DFT results

Calculations on LuOs<sub>2</sub>Si<sub>2</sub> (I4/mmm, no. 139) ((111) top surface, current in that plane and perpendicular to [1-10], single crystal with fully diffuse surfaces) with r2SCAN + a Boltzmann size-effect model (remark: not checked against measurements; its bulk resistivity comes from a calculation that missed its lab check) yield a square-wire resistivity at 295 K and 5 nm linewidth of 34.7 micro-ohm cm, a square-wire resistivity at 295 K and 10 nm linewidth of 25.9 micro-ohm cm and a square-wire resistivity at 295 K and 20 nm linewidth of 21.6 micro-ohm cm.
With HSE06+D3(BJ)//r2SCAN+rVV10, we obtain for the W_n cluster (n = 2) adsorbed on a 1T-phase PtSe<sub>2</sub> monolayer (lowest form found, unreacted with the surface) (remark: the same calculation in r2SCAN+rVV10 missed its lab check; rests on an intact structure that is metastable against reacting with the surface; the flat form isn't level) an average binding energy per atom of the supported cluster, free-atom reference (positive = bound) of 3.49 eV.
Calculations on gaseous WO2 (name: tungsten dioxide) with ωB97M-V//ωB97X-D3(BJ) (remark: spin-contaminated) yield a W 6s contribution to the hole orbital after ionisation without geometry relaxation of 48 %, a W 5d contribution to the hole orbital after ionisation without geometry relaxation of 41 %, an O 2p contribution to the hole orbital after ionisation without geometry relaxation of 5 %, a residual weight of the vertically ionized orbital after projecting out the occupied free-atom shells of 6 % and a root-mean-square radius of the orbital emptied on vertical ionisation of 1.5 Å.
Calculations on a K dopant on an In site (K<sub>In</sub>) in ZnInGaO<sub>4</sub> (R3m, no. 160) with HSE06 yield a shortest K–O bond length, q = 0 of 2.38 Å, a K displacement from the ideal lattice site, charge state 0 of 0.29 Å, a shortest K–O bond length, q = -1 of 2.47 Å, a K displacement from the ideal lattice site, charge state -1 of 0.20 Å, a shortest K–O bond length, q = -2 of 2.48 Å and a K displacement from the ideal lattice site, charge state -2 of 0.07 Å.
Calculations on an O atom (of a hydroxyl; neighbours Zn at 1.99 Å (which has 4 O), Ga at 2.10 Å (5 O); H at 0.981 Å; 0.98 Å from the defect) at interstitial H (charge -1; as a hydroxyl; nearest metals Zn at 2.3 Å, Ga at 2.4 Å, Ga at 2.4 Å, In at 2.8 Å and In at 3.2 Å) in amorphous In-Ga-Zn oxide (In:Ga:Zn = 1:3:2) with HSE06 ΔSCF on r2SCAN geometries (remark: a learned potential made the glass; metals trap two of the electrons, and in HSE06 such forms are almost never as stable as charge +1; includes a lasting rearrangement of the glass; without the cell's charged background, about 0.2 eV higher per unit of positive charge) yield an O 1s core-level shift (CLS) from the mean O binding energy in the pristine film of 1.25 eV.
With harmonic transition-state theory on r2SCAN+rVV10//rev-vdW-DF2, we obtain for the elementary step CH<sub>3</sub>C(C)O* + * → CH<sub>3</sub>CC* + O* on RuAl(100) with Al termination (remark: the same calculation in rev-vdW-DF2 missed its lab check on barriers) a log10 of the forward rate constant in s⁻¹ at 200 °C of -3.9, a log10 of the forward rate constant in s⁻¹ at 300 °C of -0.9, a log10 of the forward rate constant in s⁻¹ at 400 °C of 1.2 and a log10 of the reverse reaction rate per site in s⁻¹ at unit coverages and 300 °C of 2.9.
Calculations on the reaction Pb* + F* + CH3OH(g) → Pb(OCH3)* + HF(g) at a top Pb atom (originally bonded to 7 F) on β-PbF<sub>2</sub> (111) surface (1.35 nm² cell) with rev-vdW-DF2//r2SCAN+rVV10 (remark: not checked against measurements) yield a reaction energy of the ligand's uptake of 1.09 eV.
With HSE06, we obtain for an O vacancy near the interface of HfO2/SiO2 on Si(001) (4.5 Å into the amorphous HfO2 from interface 2, the first interface of SiO2 with HfO2, total charge 0, reaction: the O vacancy + H2 → 2 H on its cations) (remark: one path at one site in one model; not checked against measurements) an IS energy referenced to the separated reactants, neutral site and gas-phase H<sub>2</sub> of -0.01 eV, a ΔE<sub>TS</sub> vs. neutral site + H<sub>2</sub>(g) of 0.29 eV and an E<sub>FS</sub> − E(site⁰) − E(H<sub>2</sub>, gas) of -1.71 eV.
Calculations on the gas-phase reaction Mo(vinyl)F5 → MoF5 + vinyl with CCSD(T)//PBE0-D3(BJ) (remark: not checked against measurements) yield a BDE_298 of 140.5 kJ/mol.
Calculations on an AbbA BccB-stacked parallel InSe bilayer (at -1% biaxial strain, sites lettered from the bottom, anions in capitals) with optB86b-vdW (remark: not checked against measurements) yield a vacuum-aligned VBM (upper-side vacuum) of -5.874 eV and a conduction band minimum relative to the top vacuum level of -4.688 eV.
With HSE06, we obtain for near-interfacial V_O defect containing 2 added H atoms, a-Al<sub>2</sub>O<sub>3</sub> on a-InGaZnO<sub>4</sub> (2.5 Å into the amorphous InGaZnO4 from interface 2) (remark: one site in one model; a nearby site is lower; a lower state of another sort isn't counted; a lower structure may be missing; the passivant doesn't stay bonded at the defect; includes a wider rearrangement of the stack; an unsure charge correction; not checked against measurements) a BE (positive if bound) vs. 2 separate interstitial H 4.7 Å into a-InGaZnO<sub>4</sub>, E<sub>F</sub> set at the a-InGaZnO<sub>4</sub> VBM of -0.91 eV and an E<sub>b</sub> (positive = bound) vs. 2 isolated interstitial H atoms 4.7 Å into a-InGaZnO<sub>4</sub>, E<sub>F</sub> at midgap of a-InGaZnO<sub>4</sub> of -0.91 eV.
Calculations on a C atom (bonded to 2 H, C and Ga; one of 3 alike) of intact adsorbed GaEt3 on Si(100)-(2×1), with one OH and one H on each dimer, and every OH on the same side of the row (coverage 0.85 per nm²) with r2SCAN ΔSCF on r2SCAN+rVV10 geometries (remark: not checked against measurements) yield a core-level C 1s binding-energy shift (relative to C bonded to 2 H, C and Ga in gaseous GaEt3) of -1.92 eV, an initial-state part of the C 1s shift (relative to C bonded to 2 H, C and Ga in gaseous GaEt3) of -0.56 eV and a final-state (screening) part of the C 1s shift (relative to C bonded to 2 H, C and Ga in gaseous GaEt3) of -1.36 eV.
Calculations on N grain-boundary diffusion in fcc Rh along the Σ5 (210)[001] symmetric tilt boundary with RPBE (remark: the same calculation in r2SCAN missed its lab check) yield an activation energy for diffusion along [001] (including any defect formation energy) of 0.57 eV, an activation energy for diffusion along [1-20] (including any defect formation energy) of 0.76 eV, a minimum activation energy over directions, referenced to bulk diffusion of -0.56 eV and a lowest grain-boundary diffusion activation energy relative to bulk, including the segregation energy of -1.60 eV.
With r2SCAN, we obtain for a free-standing (100) nanofilm (thickness 0.77 nm) of NiSi (Pnma, no. 62) (12 atomic layers, both faces Si-terminated and cut 0.87 Å above the next Ni layer, with 5.4 O atoms/nm² adsorbed in an ordered layer on the top face) (remark: this method missed its lab check on elements' work functions) an electron work function W, mean of the top and bottom sides of 5.48 eV.
With HSE06, we obtain for a F interstitial defect neighboring a H interstitial defect (F<sub>i</sub>–H<sub>i</sub>) in GaN (charge +1, spin 1/2, about C1 symmetry, nucleus: F with 2 Ga at 1.88 to 1.91 Å and 1 N at 2.07 Å, part of the defect, 2.07 Å from the atom with the most spin) (remark: a lower, rearranged state exists) a net spin within the atom's Voronoi cell of 0.091 electrons, a net s-electron spin within the atom's projector augmented-wave sphere of 0.006 electrons and a spin-up minus spin-down p occupation in the atom's PAW sphere of 0.079 electrons.
Calculations on the gas-phase ion-pair formation e⁻ + Zn(allyl)2 → Zn(allyl)⁺ + allyl⁻ + e⁻ with CCSD(T)//ωB97X-D3(BJ) (remark: not checked against measurements) yield a 0 K thermochemical threshold energy of 8.98 eV.
With r2SCAN, we obtain for a free-standing (110) nanofilm (thickness 1.79 nm) of W (Im-3m, no. 229) (8 atomic layers) a Fermi-level DOS per atom of 0.541 states/(eV atom).
Calculations on a Si dangling bond (backed by three Si, a model of the Pb1 centre) near the interface of SiO<sub>2</sub>/Si(001) (0.7 Å into the Si from interface 2) with HISS (remark: one site in one model; shallow levels aren't counted) yield a stable charge state q for E<sub>F</sub> = E<sub>V</sub> (Si) of 0.00 e and a stable defect charge at the n-type limit of the Si gap (E<sub>F</sub> = E<sub>CBM</sub>) of -1 e.
Calculations on interstitial O diffusion in TiSi (Pnma, no. 62) (at the highest saddle for diffusion in three dimensions, O next to 1 Si and 2 Ti) with r2SCAN yield an O Bader charge of -1.58 e and a Bader atomic volume of oxygen of 10.4 Å^3.
Calculations on the gas-phase dissociative ionization e⁻ + SiH(NHMe) → Si(NHMe) + H⁺ + 2 e⁻ with ωB97M-V//ωB97X-D3(BJ) (remark: not checked against measurements) yield a 0 K thermochemical threshold energy of 16.71 eV.
Calculations on antipolar orthorhombic (Pbca) ZrO2 with Yb on 6.25% of the cation sites and compensating vacancies on 1.56% of the O sites (stress-free, one quasi-random Zr30Yb2O63 cell) with r2SCAN (remark: not checked against measurements) yield an energy above the polar orthorhombic phase (Pca2_1) of -6.0 meV per formula unit.
Calculations on La-doped zinc-blende Al<sub>0.67</sub>Sc<sub>0.33</sub>N (8.33% of cations replaced) (stress-free, one quasi-random Al28Sc16La4N48 cell) with HSE06 on r2SCAN+rVV10 geometries (remark: this method missed its lab check) yield a calculated electronic band gap (counting any defect levels) of 3.5 eV.
With r2SCAN+rVV10, we obtain for the Cl atom adsorbed on a clean rutile TiO<sub>2</sub>(110) slab (coverage 0.87 per nm²) (remark: not checked against measurements; a self-trapped state could be lower; the gap nearly closes, so it's sensitive to the cell and method; depends on the slab's thickness; a bond of the surface opens) an adsorption energy (negative if bound) of -0.88 eV and an adsorption energy referenced to half a gas-phase Cl<sub>2</sub> molecule of 0.43 eV.
Calculations on an ordered monolayer of the silanetriol C4H12O3Si (O-H* + R-Si(OH)3 → O-Si(OH)2R* + H2O, R = butyl) on silanol-terminated alpha-quartz SiO<sub>2</sub>(0001) (9.7 OH nm⁻², all geminal) (4.87 molecules per nm², 1 per cell) with BEEF-vdW on rev-vdW-DF2 geometries (remark: not checked against measurements; the silanes aren't cross-linked; includes a rearrangement of the surface) yield a SAM formation energy per molecule vs the unfunctionalized surface and gas-phase precursor (negative if exothermic) of -0.42 eV.